Calculated properties

- Ti4WGe5Sb5 (P4/nmm), (001) surface: r2SCAN meta-GGA surface energy σ 0.74 J/m2
- Zn₄Be₁₆Se₁₉ (I-4), (111) slab: r2SCAN+rVV10 surface energy σ 0.89 J/m2
- Sr₃Ge₂Te₆ (R-3c), (01-12) slab: r2SCAN meta-GGA (remark: may be polar) surface energy σ 0.33 J/m2
- Sc₂TeO₆ (scandium tellurate) (P321), (01-11) slab: r2SCAN meta-GGA surface energy σ 1.38 J/m2